Computed values

vdW-DF-cx predicts that monoclinic Ba3CaPd2O6 in C2 has an energy of mixing ΔE_mix (reference states: Ba2PdO3 and Ca2PdO3, both in space group Immm) of 26.09 meV atom⁻¹.